Calculated properties

Ta2O5 (Cmmm, No. 65), ε_[001] = +3%, uniaxial / DFT-PBE / longest Ta bond length in the first coordination shell 2.219 Å / mean lateral strain ε_lat -0.184 %
TaNbO5 (Pmm2, No. 25) / DFT-PBE / longest Ta bond length in the first coordination shell 2.217 Å